compound, space group, case, theory, surface formation energy [J/m^2]
(10-10)-oriented GaMo2C MAX phase surface, -, "terminated by Ga (out of Mo2Ga), with 2 Mo (out of Mo2Ga) and 2 C beneath", r2SCAN meta-GGA, 1.69
(0 0 1)-oriented NiLaBN surface, P4/nmm, "N-terminated, with La beneath", r2SCAN meta-GGA, 0.97
(1 0 1)-oriented U2SbN2 surface, I4/mmm, "U-terminated, with N beneath", r2SCAN meta-GGA, 1.21
Y5Ir2In4, Pbam, "(100) surface, ending in Y over In", r2SCAN meta-GGA, 1.16
(1 1 2)-oriented AgPdCaGe2 surface, I-4m2, "Ge-terminated, with CaPdAg beneath", r2SCAN meta-GGA, 0.88
GdFe2Si2, I4/mmm, "(101) surface, ending in half a plane of Gd over Fe", r2SCAN meta-GGA, 1.97
CoF2, Fm-3m, "(331) surface, ending in F over Co", r2SCAN+U, 0.66
(2 1 0)-oriented GeF3 surface, Fm-3m, "F-terminated, with F and Ge2F2 beneath", r2SCAN meta-GGA, 0.05
CaNi5Si2, Immm, "(100) surface, ending in CaNi5Si2 over CaNi5Si2", r2SCAN meta-GGA, 1.72
(2 0 -1)-oriented InAu4Hf surface, C2/m, "terminated by a half layer of Au2In, with HfAu2 beneath", r2SCAN meta-GGA, 1.33
(1 1 0)-oriented SnHfBa2O6 surface, Fm-3m, "terminated by a half layer of O, with Ba2HfSnO2 beneath", r2SCAN meta-GGA, 1.51
(1 0 0)-oriented NbTi2P surface, Cmcm, "NbTi2P-terminated, with NbTi2P beneath", r2SCAN meta-GGA, 2.44
(0 0 1)-oriented PtNi3 surface, Pmmm, "terminated by a half layer of Ni, with Ni and Pt beneath", r2SCAN meta-GGA, 2.42
(3 1 0)-oriented IrCo5 surface, C2/m, "IrCo5-terminated, with IrCo5 beneath", r2SCAN meta-GGA, 2.45
(1 3 0)-oriented Bi2BaS4 surface, Cmcm, "BaS-terminated, with 2 S beneath", r2SCAN+rVV10, 0.45
(10-10)-oriented Cd2YbSb2 surface, P-3m1, "terminated by Cd (out of CdSb), with Sb (out of CdSb) and Yb beneath", r2SCAN+rVV10, 0.87
(1 0 0)-oriented Mn2GeO4 surface, Pnma, "Mn-terminated, with 2 O beneath", r2SCAN+U, 0.81
(10-14)-oriented Au3LaF12 surface, R-3c, "terminated by F (out of AuF2), with F, AuF (out of AuF2) and F beneath", r2SCAN meta-GGA, 0.24
Sr3Pt4Si2, C2/m, "(010) surface, ending in Sr3Pt4Si2 over Sr3Pt4Si2", r2SCAN meta-GGA, 1.18
YPdZn2, Cmcm, "(021) surface, ending in Y over Zn", r2SCAN meta-GGA, 1.39
(2-1-14)-oriented VAlInF6 surface, P312, "F-terminated, with InAlVF4 beneath", r2SCAN+U, 0.39
(1 0 0)-oriented C3H6KO7P surface, P212121, "terminated by KHO (out of KHO2), with HO, HO (out of HC2O), a half layer of O, P, 2 C (out of HC2O), O, H, O (out of KHO2) and H2C beneath", r2SCAN+rVV10, 0.39
(1 1 0)-oriented Heusler Zn2AuCu surface, Fm-3m, "Zn2AuCu-terminated, with Zn2AuCu beneath", r2SCAN meta-GGA, 1.10
(0 0 1)-oriented Li3KGeO4 surface, P-1, "O-terminated, with O and Li beneath", r2SCAN meta-GGA, 0.69
(0 0 1)-oriented Sn2MgAgTe4 surface, P2/m, "terminated by a half layer of MgSn, with Te beneath", r2SCAN+rVV10, 0.55
(0 1 0)-oriented TlF3 surface, Pnma, "F-terminated, with TlF beneath", r2SCAN meta-GGA, 0.30
SmSbTe, P4/nmm, "(100) surface, ending in half a plane of SmSbTe over SmSbTe", r2SCAN+rVV10, 1.01
(01-12)-oriented ScAlB2O6 surface, R-3, "BO-terminated, with 2 O beneath", r2SCAN meta-GGA, 1.30
(1 0 1)-oriented ordered In0.5Ga0.5N surface, I-42d, "terminated by a half layer of N, with In beneath", r2SCAN meta-GGA, 2.27
(10-12)-oriented BaGaBO3F2 surface, P63/m, "terminated by F (out of OF), with O (out of OF) and F beneath", r2SCAN meta-GGA, 0.79
Cd3BeTe4, I-42m, "(102) surface, ending in Te over Cd3BeTe2", r2SCAN+rVV10, 0.40
Ba8Ni6N7, C2/c, "(010) surface, ending in 2 Ba over 2 N", r2SCAN meta-GGA, 0.74